Computed values

Calculations on Hf₂Pb intermetallic (#140) with HSE yield a calculated energy gap of 0.00 eV.
With GGA-PBEsol, we obtain for rubidium cesium telluride (RbCsTe) (#129) a heat of formation of -0.95 eV/atom.